{"compound": "InGaAlAs3", "space_group": "P3m1, trigonal", "system": "(11-20) slab, 4.2 Å thick", "method": "DFT-PBE", "average nearest-neighbor distance [angstrom]": 2.464, "slab thickness between the outermost nuclei [angstrom]": 2.890, "minimum nearest-neighbour distance [angstrom]": 2.419}
{"compound": "hcp Cd", "space_group": "P63/mmc", "system": "(10-10) surface, 5.1 Å film", "method": "DFT-PBEsol", "remark": "doubtful", "γ_surf [J/m²]": 0.5, "lab value": "Cd (phase not stated): mean surface energy 0.67 J/m² (573 K)"}
{"compound": "Na2SnBi5", "space_group": "I4/mmm", "method": "DFT (r2SCAN)", "ρ [g/cm³]": 8.525, "average nearest-neighbor distance [angstrom]": 3.444, "unit-cell parameter a [angstrom]": 7.027, "unit cell dimension c [angstrom]": 9.544, "mean nearest-neighbour (NN) distance of tin for a coordination number of 12 [angstrom]": 3.467, "mean nearest-neighbour (NN) distance of bismuth for a coordination number of 12 [angstrom]": 3.467}
{"compound": "Cs2TiCl3Br3", "space_group": "R3m, rhombohedral", "system": "(11-20) slab, 7.4 Å thick", "method": "r²SCAN+rVV10", "E_vac − E_VBM [eV]": 6.8}
{"compound": "Ta2Nb2As4Sb3P", "space_group": "Cm, monoclinic", "method": "DFT-PBEsol", "calculated E_gap [eV]": 0.0}
{"compound": "NaPd3O4", "space_group": "Pm-3n, cubic", "method": "DFT-PBEsol", "density of states within about 0.4 eV of the Fermi energy [states/eV per atom]": 0.448}
{"compound": "GeSi2N4", "space_group": "P21/m", "system": "C substituting for N (site 1 of 4), 6.25% C", "method": "DFT-PBE", "total spin moment ms of the cell [Bohr magnetons]": 1, "largest atomic spin magnetic moment [Bohr magnetons]": 0.234}
{"compound": "NaYAsBr", "space_group": "R3m", "system": "(11-20) surface, 12.4 Å film", "method": "DFT (LDA)", "γ_surf [J/m²]": 0.8}
{"compound": "Ag2Ni3Sn2", "space_group": "Cm, monoclinic", "system": "(010) slab, 4.0 Å thick", "method": "r²SCAN+rVV10", "work function φ [eV]": 4.5}
{"compound": "WMo2S3Se3", "system": "two-dimensional crystal", "method": "DFT-PBE", "formation energy per atom [eV per atom]": -0.8}
{"compound": "ZB gallium monoarsenide", "system": "neutral Li in an interstitial position, supercell of 32 atoms, under gallium-rich conditions", "method": "r²SCAN+D3(BJ)", "remark": "doubtful: it includes the strain energy of another functional's geometry", "energy of formation [eV]": 0.2}
{"compound": "Ga2AlBAs4", "space_group": "P3m1", "system": "(11-20) surface, 5.8 Å film", "method": "PET-MAD-S 1.6 (machine-learned potential)", "γ_surf [J/m²]": 0.6}
{"compound": "InGa2Se3", "space_group": "Cm", "system": "sheet, 2 layers", "method": "rev-vdW-DF2", "calculated minimum direct band gap [eV]": 1.126}
{"compound": "o-zirconium ruthenium phosphide", "system": "As-on-P substitution, 1-in-8 replacement", "method": "DFT-PBEsol", "ΔE_sub [eV]": 0.9}
{"compound": "CdSnS2", "space_group": "R3m", "system": "sheet, 2 layers", "method": "r²SCAN+D3(BJ)", "calculated minimum direct band gap [eV]": 0.392}
{"compound": "CoPd", "space_group": "R-3m", "system": "neutral Co vacancy, 32-atom cell, Pd-rich", "method": "DFT-PBEsol", "energy of formation [eV]": 1.5}
{"compound": "BiSc2SbSe2Te4", "space_group": "Pm, monoclinic", "method": "DFT-PBE", "formation energy per atom [eV per atom]": -0.7}
{"compound": "Ta3Nb", "space_group": "Fm-3m", "system": "W substituting for Ta (next to 4 Nb and 4 Ta), 1 in 24", "method": "DFT-PBE", "remark": "doubtful: it includes the strain energy of another functional's geometry", "ΔE_sub [eV]": -0.1}
{"compound": "Zr3NbO8", "space_group": "Pmm2, orthorhombic", "system": "neutral vacant Zr site (site 2 of 2), vs. pure elements, 24 atoms/cell", "method": "PW91", "remark": "doubtful: it includes the strain energy of another functional's geometry", "energy of formation [eV]": 9.0}
{"compound": "MgZnO2", "space_group": "Pmn21, orthorhombic", "method": "MACE-MPA-0 (machine-learned potential)", "formation energy per atom [eV per atom]": -2.1}
{"compound": "Ru2PtNi", "space_group": "Pmmm, orthorhombic", "system": "(110) slab, 4.3 Å thick", "method": "DFT (r2SCAN)", "calculated E_gap [eV]": 0.0}
{"compound": "HgZn3S4", "space_group": "Cm", "system": "(010) surface, 7.9 Å film", "method": "DFT-PBE", "electron affinity (EA) [eV]": 4.1}
{"compound": "SrCdSnH2", "space_group": "P3m1, trigonal", "system": "(11-20) slab, 11.9 Å thick", "method": "hybrid DFT (HSE06)", "calculated E_gap [eV]": 0.7}
{"compound": "wurtzite aluminum monophosphide", "system": "(11-20) slab, 9.7 Å thick", "method": "DFT-PBEsol", "γ_surf [J/m²]": 0.9}
{"compound": "SnPtSe4", "space_group": "P2/m, monoclinic", "system": "Sb-on-Se substitution (next to 1 Pt and 2 Sn), 1-in-16 replacement", "method": "DFT-PBEsol", "remark": "doubtful: it includes the strain energy of another functional's geometry", "ΔE_sub [eV]": 0.9}
{"compound": "MgCdZnTe3", "space_group": "P3m1, trigonal", "system": "neutral Zn-on-Cd antisite defect, vs. pure elements, 24 atoms/cell", "method": "r²SCAN+D4", "energy of formation [eV]": 0.0}
{"compound": "MgZnPI", "space_group": "P3m1, trigonal", "system": "(11-20) slab, 4.3 Å thick", "method": "DFT-PBEsol", "calculated E_gap [eV]": 2.2}
{"compound": "Mo4SSe7", "space_group": "P3m1, trigonal", "system": "neutral Se-on-Mo antisite defect (site 4 of 4), calculated in a cell of 36 atoms", "method": "LAK", "remark": "doubtful", "total spin moment ms of the cell [Bohr magnetons]": 0.354, "largest atomic spin magnetic moment [Bohr magnetons]": 0.175}
{"compound": "FeB-type MnB", "space_group": "Pnma", "system": "(001) surface, 8.2 Å film", "method": "DFT-PBE", "γ_surf [J/m²]": 3.3}
{"compound": "AuCuSn2", "space_group": "P-6m2", "system": "(11-20) surface, 10.8 Å film", "method": "DFT (r2SCAN)", "work function φ [eV]": 4.4}
{"compound": "alpha-NiS", "space_group": "P63/mmc", "system": "Au substituting for Ni, 16.7% Au", "method": "RPBE", "density of states within about 0.4 eV of the Fermi energy [states/eV per atom]": 0.787}
{"compound": "boron nitride", "space_group": "P-6m2, hexagonal", "system": "two-dimensional crystal, 4L", "method": "DFT (r2SCAN)", "remark": "doubtful", "electron affinity (EA) [eV]": 1.2, "lab value": "BN (cubic, F-43m): electron affinity -0.3 eV"}